First-principles data

## (0 1 0) Sr₂PdNiAs₄ surface (#38), 11.1 Å film
HSE06 results
density of electronic states g(E) within roughly 0.2 eV on either side of the Fermi level: 0.403 states/eV per atom

## TiCoAl (#63)
LDA results
density of electronic states g(E) within roughly 0.2 eV on either side of the Fermi level: 0.740 states/eV per atom

## Ti₂Ni₃Cu (#164)
r²SCAN results
density of electronic states g(E) within roughly 0.2 eV on either side of the Fermi level: 0.850 states/eV per atom

## (112̄0) Ru₃RhCo₃ surface (#160), 3.9 Å film
r²SCAN results
density of electronic states g(E) within roughly 0.2 eV on either side of the Fermi level: 1.154 states/eV per atom
DOS spin polarization near EF: -31.79 %
maximum local spin moment: 2.155 μ_B

## (1 1 0) RhAuCuZn surface (#216), 10.6 Å film
LDA results
density of electronic states g(E) within roughly 0.2 eV on either side of the Fermi level: 0.384 states/eV per atom

## (101̄0) BaPt₃ surface (#166), 7.9 Å film
r²SCAN+SOC results
remark: doubtful
density of electronic states g(E) within roughly 0.2 eV on either side of the Fermi level: 0.778 states/eV per atom

## (1 0 1) Y₃RuNi₂ surface (#123), 12.7 Å film
r²SCAN results
density of electronic states g(E) within roughly 0.2 eV on either side of the Fermi level: 0.676 states/eV per atom

## NbSn₃S₈ (#12), isolated sheet, 2 layers
BEEF-vdW results
remark: doubtful: the cells may differ in a second way, such as a distortion that only some of them made, so their differences needn't come from the stated change
density of electronic states g(E) within roughly 0.2 eV on either side of the Fermi level: 0.189 states/eV per atom

## Ag7Cu2 (P-1), (100) surface, 4.8 Å film
r²SCAN results
remark: doubtful: a label or description may not fit the structure that was computed
density of electronic states g(E) within roughly 0.2 eV on either side of the Fermi level: 0.324 states/eV per atom

## (1 0 1) CoGe₂ surface (#140), 7.5 Å film
LDA results
density of electronic states g(E) within roughly 0.2 eV on either side of the Fermi level: 0.574 states/eV per atom

## (1 1 0) LaScPd₂ surface (#123), 4.8 Å film
PBEsol results
density of electronic states g(E) within roughly 0.2 eV on either side of the Fermi level: 0.763 states/eV per atom

## SrPd5Bi2 (Immm), (001) surface, 5.7 Å film
r²SCAN+SOC results
density of electronic states g(E) within roughly 0.2 eV on either side of the Fermi level: 0.632 states/eV per atom